* alpha-Al2O3 (R-3c), Si on Al's site next to Si on Al's site, charge +1, spin 1/2, about C1 symmetry, nucleus: O with 3 Al at 1.81 to 1.91 Å, 2.29 Å from the atom with the most spin: r2SCAN on HSE06 geometries (remark: this charge is never the stable one) CQ(¹⁷O) 2.22 MHz, net spin within the atom's Voronoi cell 0.091 electrons
* homogeneous gas-phase protolytic reaction between SiH2I2 and CH3SH producing SiHI2SCH3 and H2: PBE0-D3(BJ)//ωB97X-D3(BJ) (remark: the same calculation in ωB97M-V missed its lab check on activation energies) activation enthalpy ΔH‡ at 298 K for the singlet pathway from isolated reactants 142.4 kJ/mol
* the reaction IrCp(CO)2* → IrCp(CO)* + CO* on Ir(100): harmonic transition-state theory on r2SCAN+rVV10//rev-vdW-DF2 (remark: the same calculation in rev-vdW-DF2 missed its lab check on barriers; it probably has a faster way to split; no saddle, as the path falls straight to the products) base-10 logarithm of the reactive sticking coefficient at 300 °C 0.0
* surface reaction SiH3CH3(ads) → CH3(ads) + SiH3(ads) on Ni/Si-terminated NiSi(111) with preadsorbed Si at a coverage of 2.6 nm⁻², 1.16 nm² cell: harmonic transition-state theory on optB88-vdW//rev-vdW-DF2 (remark: the same calculation in rev-vdW-DF2 missed its lab check on clean surfaces' barriers) log10 kf(200 °C) in s⁻¹ -5.9, log10 kf(300 °C) in s⁻¹ -3.2, log10 kf(400 °C) in s⁻¹ -1.2, log10 of the reverse rate constant in s⁻¹ at 300 °C, per site at unit coverages -9.1, base-10 logarithm of the reactive sticking coefficient at 300 °C -14.6
* polar orthorhombic (Pca21) HfO2 with La on 12.5% of the cation sites, Si on 6.25% of the cation sites and compensating vacancies on 3.12% of the O sites, stress-free, one quasi-random Hf26La4Si2O62 cell: DFT (LDA) (remark: not checked against measurements) orientationally averaged ε∞ 4.97
* amorphous In-Ga-Zn oxide (In:Ga:Zn = 1:1:2), In atom (with a share of the trapped electrons; neighbours O at 2.13, 2.18, 2.24 and 2.39 Å; nearest metal Ga at 2.73 Å; 1.68 Å from the defect) at an O vacancy (charge 0; the missing O was bonded to 2 In and 1 Ga; nearest metals Ga at 1.5 Å, In at 1.7 Å, In at 2.2 Å, Ga at 3.3 Å and Ga at 3.5 Å): DFT (r2SCAN) (remark: such values missed their lab check, which had only other elements; a learned potential made the glass) C_Q (e²qQ/h) of ¹¹⁵In -233 MHz, electric field gradient asymmetry parameter 0.25
* the reaction CH3CH2I* → C2H5* + I* on Rh(111) precovered with 5.0 I per nm², 1.01 nm² cell: r2SCAN+rVV10//rev-vdW-DF2 (remark: the same calculation in rev-vdW-DF2 missed its lab check on clean surfaces' barriers; the slab's lower magnetic state isn't used) intrinsic activation energy of the surface step, from the adsorbed reactant 0.77 eV, activation energy of the reverse reaction from the separately adsorbed products 1.18 eV, ΔETS relative to the clean surface (gas-phase reference for both) 1.23 eV
* GeSe2 glass, one triplet O2 molecule, at one cell's bottleneck, centred 2.46 Å from the nearest atom of the undisturbed glass, closest contact O to Se 2.88 Å: rev-vdW-DF2 on r2SCAN+rVV10 geometries (remark: not checked against measurements; a learned potential made the glass; the search can miss sites where the gas takes an electron or reacts; the top is approximate, as no saddle converged) permeation energy barrier ΔE_perm (top of the easiest pathway through the glass, with the free gas as zero) 0.30 eV, Ea for diffusion (highest transition state on the easiest route through the glass vs. the most stable site) 0.56 eV
* HfO2 (Pca2_1, no. 29), complex of yttrium incorporated on the hafnium sublattice and fluorine incorporated on the oxygen sublattice, charge +1, spin 1/2, on the O site with 3 Hf at a mean 2.10 Å, about C1 symmetry, nucleus: O with 3 Hf at 2.04 to 2.28 Å, 2.39 Å from the atom with the most spin: hybrid DFT (HSE06) (remark: the electron may be partly the host's own) PAW-sphere p spin population of the atom 0.217 electrons
* indium gallium oxide (amorphous, 1 In per 5 Ga), O atom (bonded to 1 In and 2 Ga; 2.47 Å from the defect) at an O vacancy (charge +2; the missing O was bonded to 1 In and 2 Ga; nearest metals In at 2.3 Å, Ga at 2.5 Å, Ga at 2.9 Å, Ga at 3.1 Å and Ga at 3.3 Å): LAK on r2SCAN geometries (remark: such values missed their lab check; a learned potential made the glass; includes a lasting rearrangement of the glass) nuclear quadrupole coupling constant C_Q of ¹⁷O 6.04 MHz
* homogeneous gas-phase protolytic reaction between BHCl2 and H2 producing BH2Cl and HCl: transition-state theory with Eckart tunneling on ωB97M-V//ωB97X-D3(BJ) (remark: this method missed its lab check on rates) log10 k at 100 °C (high-pressure limit, k in cm³ molecule⁻¹ s⁻¹) -31.9, log10 k at 200 °C (high-pressure limit, k in cm³ molecule⁻¹ s⁻¹) -27.6, log10 k at 300 °C (high-pressure limit, k in cm³ molecule⁻¹ s⁻¹) -24.8, log10 k at 400 °C (high-pressure limit, k in cm³ molecule⁻¹ s⁻¹) -22.8
* interstitial B in the subsurface of Si-terminated ZrSi2(021), axes c < a < b, 1.6 B atoms/nm², most stable site 2.58 to 5.16 Å deep: rev-vdW-DF2 (remark: metastable, as a structure with a displaced host atom lies lower) B vibrational frequency (lowest of three modes, frozen lattice) 260 1/cm, B vibrational frequency (second highest of three modes, frozen lattice) 341 1/cm, B vib. freq. (fixed host, max. of 3 modes) 459 1/cm
* monoclinic ZrO2 (P21/c), Rh on Zr's site, charge +2, spin 3/2, about C1 symmetry, nucleus: O with 3 Zr at 2.06 to 2.14 Å, 5.25 Å from the atom with the most spin: r2SCAN on HSE06 geometries (remark: a lower, rearranged state exists; in a test radical the isotropic part was over 25% off the all-electron value) ¹⁷O Fermi contact term -3.61 MHz, anisotropic part b of the ¹⁷O hyperfine interaction (A∥ = a_iso + 2b) -3.83 MHz
* low-cristobalite SiO2(101) (single-silanol coverage: 4.9 nm⁻²), those unreacted O-H bonds that were held in place (5 per cell) around the step O-Mo(NMe2)3* → O-MoH(NMe2)2* + MeN=CH2 (earlier: Mo(NMe2)4 binds at O-H and loses NMe2 as HNMe2), 1.6 nm² cell: finite-field PBEsol (remark: not checked against measurements; the product may have lower forms; each bond is taken as a local mode) summed IR stretch intensity (after the step, E ⊥ surface) 24 km/mol
* HfN (Fm-3m, no. 225), vacancy-mediated migration of zirconium, on Hf's site, paired with a vacancy of Hf: DFT (r2SCAN) QTAIM charge of Zr in the ground-state configuration 1.86 e, magnetic moment of the zirconium atom in the minimum-energy configuration 0 Bohr magnetons, relaxation volume in the lowest-energy state -1.9 Å³, shortest Zr–N interatomic distance in the most stable configuration 2.29 Å
* ZrHfO4 (Pc, no. 7), complex of a missing oxygen atom and lanthanum incorporated on the zirconium sublattice, on the O site with 1 Hf + 2 Zr neighbours at a mean 2.11 Å, net spin 0 μB at charge -1 and 1 μB at charge -2: r2SCAN + one-dimensional multiphonon theory with HSE06 coupling (remark: one charge is never the lowest (negative U); from an extrapolated curve; such values missed their lab check badly, and real capture can be far faster) direct MPE electron capture cross section at 300 K (initial charge -1) 1.6e-19 cm²
* diamond cubic Si (Fd-3m, no. 227), complex of interstitial copper and substitutional zinc, net spin 2 μB at charge +1 and 1 μB at charge 0: hybrid DFT (HSE06) (remark: the spin is unsure) mass-weighted atomic displacement between the relaxed +1 and 0 charge states 1.46 amu^½ Å, peak atomic displacement for the +1/0 charge-state pair 0.12 Å
* Ge(100)-(2×1), with one H on each dimer atom, etch step (*Ge)2Ge(OH)2 + H2O(g) → (*Ge)Ge(OH)3 + *GeH (H2O breaking the Ge-Ge back bond; once the site has reacted with 1 H2O), 1.28 nm² cell: r2SCAN+rVV10 (remark: its k-points omit Γ, so the gap may be too wide) theoretical pre-reaction bandgap of the thin slab with surface states 1.44 eV, theoretical thin-slab band gap including surface states at the transition state 1.35 eV, theoretical electronic gap of the thin slab model with surface-bound products, counting surface states 1.49 eV
* clean Au(111) surface, surface Au atom (bonded to 9 Au, and to Si of the adsorbate; 0.1 Å above the adsorbate-free surface's top heavy atom) beside the adsorbed product of the step SiH4 → SiH3* + H*, coverage 0.86 per nm²: r2SCAN+rVV10 (remark: the real surface's full reconstruction is left out; the product may have lower forms) smallest bond length d(Au–Au) 2.88 Å, longest Au-Au bond distance 2.98 Å, surface–adsorbate Au–Si bond length 2.37 Å
* amorphous InGaZnO_x (In/Ga/Zn molar ratio 2/3/1), In atom (neighbours O at 2.11, 2.22, 2.27 and 2.42 Å; nearest metal Zn at 3.22 Å; 2.07 Å from the defect) with the most spin in its sphere at an O vacancy holding one H (charge 0; as H on metal; the missing O was bonded to 1 In, 1 Ga and 1 Zn; nearest metals Ga at 1.9 Å, Zn at 2.0 Å, In at 2.1 Å, In at 3.2 Å and In at 3.2 Å): DFT (r2SCAN) (remark: not checked against measurements; a learned potential made the glass; it may ionize in a larger cell; this method's Ga and In couplings were 30 to 70% too small in two measured radicals; the isotropic part lacks core polarization; this form is never the stable one in HSE06) isotropic ¹¹⁵In HFCC 7667 MHz, ¹¹⁵In hyperfine coupling tensor principal component (smallest in magnitude) 7598 MHz, second-strongest principal hyperfine coupling to the indium-115 nucleus 7600 MHz, principal ¹¹⁵In hyperfine coupling constant of greatest magnitude 7802 MHz
* an extra C atom in amorphous Mo2C, mean over cells, no tunneling: PBEsol + harmonic transition-state theory on rescaled r2SCAN geometries and vibrations (remark: not checked against measurements; a most stable site has a host atom moved to another place, and a lower one may have been missed; mostly host atoms move at a saddle, so the prefactor is poor; exchange with the host's own atoms wasn't searched, and may be easier; for H in metallic glasses such barriers are mostly above the measured ones; a learned potential made the glass; may be off by several orders of magnitude) log₁₀[D(25 °C)/(m²/s)] -51.7, log₁₀[D(100 °C)/(m²/s)] -42.6, log₁₀[D(400 °C)/(m²/s)] -26.6
* Ti3SiC2 (P6_3/mmc, no. 194), tin incorporated on the titanium sublattice, the lowest of the inequivalent sites: DFT (r2SCAN) Sn Bader charge 0.98 e, magnetic moment on the Sn atom 0 Bohr magnetons, defect relaxation volume 6.2 Å³, shortest Sn-C interatomic distance 2.32 Å, shortest Sn-Si interatomic distance 2.79 Å
* Ta2AlC (P63/mmc), Li on Ta's site: optB86b-vdW on r2SCAN geometries (remark: not checked against measurements) solution energy of Li relative to bulk Li and bulk Ta 1.49 eV
* Ga vacancy with added 2 H near the interface of amorphous Al2O3 on amorphous InGaZnO4, 2.2 Å into the amorphous InGaZnO4 from interface 1: hybrid DFT (HSE06) (remark: one site in one model; includes a wider rearrangement of the stack; the passivant doesn't stay bonded at the defect; an unsure charge correction; not checked against measurements) total detachment energy of 2 H to free atoms, Fermi level at the valence band edge of amorphous InGaZnO4 11.18 eV
* bare (100) surface of MgO, ordered monolayer of the phosphonic acid C8H19O3P (R-PO(OH)2 → RPO3H* + H*, R = octyl, H* on a surface anion), 3.79 molecules per nm², 1 per cell: rev-vdW-DF2 number of gauche torsions along the tails, Ng 0 per cell, average number of bonds anchoring the adsorbate to the surface 2 per molecule, mean d(O_mol–Mg_surf) 2.05 Å
* the reaction HCOOH* → HCO* + OH* on Mo(321) precovered with 2.7 CH2CHCH2 per nm², 1.11 nm² cell: harmonic transition-state theory on RPBE//rev-vdW-DF2 (remark: any barrier to entering the layer is left out) decadic logarithm of the reactive sticking coefficient at 300 °C in the absence of blocking by the layer -3.9
* the reaction SiN(CH3)2* + H* → HN(CH3)2* + Si* on Si/Ti-terminated Ti5Si3(0001): RPBE//rev-vdW-DF2 (remark: not checked against measurements; the program warned about an electronic state) energy change of the surface reaction, each species adsorbed on its own 1.07 eV
* an N vacancy near the interface of HfO2 on GaN(0001), 1.5 Å into the GaN from interface 1, the Ga face, (0001), of GaN against HfO2, at a site bonded to 4 Ga: DFT (r2SCAN) (remark: one site in one model; a metastable level in HSE06; the defect moves or rebonds away from this site; includes a wider rearrangement of the stack; not converged with the cell's size; the same calculation in HSE06 missed its lab check) (+3/+2) charge transition level above the VBM of GaN 1.20 eV
* rhombohedral AlLaO3 (R-3c, no. 167), yttrium incorporated on the lanthanum sublattice: DFT (r2SCAN) (remark: this charge state isn't settled) d_min(Y–O), q = +1 2.38 Å, Y off-site displacement, q = +1 0.16 Å
* antipolar o-Hf0.5Zr0.5O2 (Pbca) with 6.25% Lu cation substitution compensated by 1.56% vacancies on the O sublattice, clamped to the polar phase's (001) plane at +2% biaxial strain, in its own lowest orientation, one quasi-random Hf15Zr15Lu2O63 cell: r2SCAN+rVV10 average volume per cation 34.16 Å³, average in-plane stress (positive = tensile, negative = compressive) 6.8 GPa
* bare Cu(111), band of the bend of CH bonded to two C (mixed with the bend of CH bonded to two C and Ru; bend of CH bonded to two C and Cu; one mode per cell) at the reacting site after the step RuCp2 → Ru(C5H5)* + C5H5*, 0.9 nm² cell: rev-vdW-DF2 (remark: not checked against measurements; the product may have lower forms) IR intensity per cell with the field normal to the surface 0.2 km/mol
* regular Al-O bond near the interface of Al2O3-covered GaN(0001), 1.1 Å into the amorphous Al2O3 from interface 2, the N face, (000-1), of GaN against Al2O3, total charge 0, reaction: Al-O + H2 → Al-H + H-O: RPBE (remark: one path at one site in one model; not checked against measurements) energy of the initial state with respect to the neutral site plus free H2 1.21 eV, TS energy referenced to the separated reactants, neutral site and gas-phase H2 3.03 eV, EFS relative to neutral site + H2(g) 2.74 eV